Al2Ga2SiO8 (C2/m)
functional: r2SCAN+D3(BJ)-ATM
remark: doubtful: it includes the strain energy of another functional's geometry
formation energy: -2.7 eV atom⁻¹

TaAu5 (C2/m)
functional: r2SCAN+SOC
formation energy: 0.0 eV atom⁻¹

V2B3 (Cmcm), -1% biaxial strain in the (001) plane
functional: hybrid DFT (HSE06)
calculated bandgap energy: 0.0 eV

Nb2Cu3Ag (P-6m2)
functional: BLYP
density of states within about 0.4 eV of the Fermi energy: 0.408 states/eV per atom

Al2B4N3P3 (C222), +1.5% axial strain in the [100] direction
functional: DFT (PBEsol)
remark: without LO-TO splitting
highest optical phonon frequency at Γ: 894 cm⁻¹

VRh7 (Fm-3m)
functional: hybrid DFT (HSE06)
VRH Poisson's ratio: 0.243
longitudinal sound velocity vl (polycrystalline): 6.679 km/s
vt (polycrystal): 3.890 km/s
Debye temperature (elastic): 541.5 K

CdGa2O4 (P-42m)
functional: DFT (r2SCAN)
length of lattice vector a: 4.336 Å
lattice parameter c: 5.230 Å
D_calc: 5.333 g/cc
mean nearest-neighbour (NN) spacing: 1.902 Å
expt.: CdGa2O4 (spinel, Fd-3m): density = 6.62 g/cm³ (X-ray density)

Ba2SrCaS4 (Cmmm)
functional: DFT (r2SCAN)
D_calc: 3.723 g/cc
mean nearest-neighbour (NN) spacing: 3.062 Å
length of lattice vector a: 8.750 Å
unit-cell edge length b: 12.36 Å
lattice parameter c: 4.376 Å
Sr–neighbour distance averaged over the 6 closest atoms: 3.145 Å

IrPt2Al2 (P-3m1)
functional: sX-LDA
calculated bandgap energy: 0.0 eV

Pb3ZnSeTe3 (Cm)
functional: hybrid DFT (HSE06)
calculated minimum vertical band gap: 1.174 eV
directional harmonic mean hole mass ⟨1/mh*⟩⁻¹: 0.355 m_0

B19 WIr (Pmma), under biaxial strain of -0.75% in the (100) plane
functional: MS1
density of states within about 0.2 eV of the Fermi energy: 0.572 states/eV per atom
mean Fermi velocity ⟨vF⟩: 6.121 10⁵ m/s
E_strained − E_unstrained: 4.022 meV atom⁻¹
mean in-plane stress σ∥ (positive = tensile): -5.946 GPa

MgHg3S4 (P3m1), sheared by +4.5% between the [1-100] and [0001] axes
functional: PBEsol0
calculated bandgap energy: 1.5 eV